Simulation summary

crystal, symmetry, system, functional, average volume per atom [Å^3/atom]
Rb2VPAs, Immm, at 1.5 GPa, PET-OMat-S (machine-learned potential), 28